First-principles data

* bare Si(001)-2×1, gain peak (mostly the antisymmetric stretch of H bonded to Ge and Si) in the infrared difference spectrum (after less before, reacting groups only, field normal to the surface, 20 cm-1 line width) of the step Ge2H6(g) → Ge2H5* + H* (at the two atoms of one dimer (bare Si and bare Ge)), slab model with a cell area of 2.4 nm²: r2SCAN+rVV10 (remark: not checked against measurements; the product may have lower forms) ΔIIR gained per cell (equal-height single line) 140 km/mol
* α-cristobalite SiO2(101) with 4.9 single silanols per nm², gain peak (mostly the bend of OH bonded to Si) in the infrared difference spectrum (after less before, reacting groups only, field normal to the surface, 20 cm-1 line width) of the step Ge-O-H* + Hf(NMe2)4 → Ge-O-Hf(NMe2)3* + HNMe2 (earlier: GeCl4 binds at O-H and loses Cl as HCl, then H2O replaces the grafted group's Cl with OH, releasing HCl (three times)), 1.6 nm² cell: r2SCAN+rVV10 (remark: not checked against measurements; the product may have lower forms) ΔIIR gained per cell (equal-height single line) 90 km/mol
* amorphous InGaZnO4 with 6.9 OH per nm², gain peak (mostly the symmetric C-H stretch of CH2 bonded to C and O) in the infrared difference spectrum (after less before, reacting groups only, field normal to the surface, 20 cm-1 line width) of the step O-H* + Si(OEt)4 → O-Si(OEt)3* + EtOH, 1.2 nm² cell: r2SCAN+rVV10 (remark: not checked against measurements; one small patch, and a learned potential made the glass; the product may have lower forms) ΔIIR gained per cell (equal-height single line) 21 km/mol
* bare Ru(0001), gain peak (mostly the C-H stretch of CH3 bonded to C; the lower in wavenumber of 2 such) in the infrared difference spectrum (after less before, reacting groups only, field normal to the surface, 20 cm-1 line width) of the step AlMe2(OiPr) → AlMe(OiPr)* + Me*, 1.0 nm² cell: r2SCAN+rVV10 (remark: not checked against measurements; the product may have lower forms) ΔIIR gained per cell (equal-height single line) 22 km/mol